orthorhombic Cs3RbBr4 (#65); PET-OMAD-S+D3(BJ) (machine-learned potential); average volume per atom: 42.2 Å³/atom
La2Y2O (P4/mmm); HSE06; average volume per atom: 27.3 Å³/atom
rhombohedral YNi2Ge (#166); r2SCAN; average volume per atom: 16.5 Å³/atom
rhombohedral BeHgCd2S4 (#160); r2SCAN-L; average volume per atom: 22.8 Å³/atom